(110) MnCoPdNi surface (Pmm2), thickness t = 8.5 Å
functional: GGA-PBEsol
surface energy σ: 1.98 J m⁻²

wurtzite AlP (P63mc), (10-10) surface, 13.4 Å film
functional: PET-OMat-S (machine-learned potential)
surface energy σ: 0.79 J m⁻²

(001) monoclinic zirconium oxide surface (P21/c), thickness t = 5.2 Å
functional: HSE06@PBE
ionization potential: 8.30 eV

(100) β-cesium chromium trichloride surface, thickness t = 18.6 Å
functional: PBEsol+U
remark: not the ground state
largest local magnetic moment (spin contribution): 3.755 μB